{"formula": "fluorite-type SiO2", "xc": "rSCAN", "remark": "doubtful: it includes the strain energy of another functional's geometry", "energy relative to the rutile structure [meV/atom]": 1166}